polycrystalline θ-CuAl2 interconnect line with no liner, depth-to-width ratio 2, at 295 K, specularity p = 0, grain length equal to conductor width by r2SCAN + a Boltzmann-Landauer line model (remark: not checked against measurements; some of the line model's inputs missed their lab checks; the grain boundaries' resistance may not be converged) → total resistivity (8 nm wide trench) 24.0 μΩ cm, total resistivity (10 nm wide trench) 20.3 μΩ cm, total resistivity (15 nm wide trench) 15.3 μΩ cm, total resistivity (20 nm wide trench) 12.8 μΩ cm, total resistivity (50 nm wide trench) 8.31 μΩ cm